According to GGA-PBEsol, intermetallic Mg2HfIn in P4/mmm has a C13 of 41.84 GPa, a C33 of 117.6 GPa, a C44 of 57.60 GPa, an unscreened plasma energy averaged over polarisation directions of 4.247 eV, a basal-plane Drude plasma energy ħω_p of 4.285 eV and a c-axis Drude plasma frequency of 4.169 eV.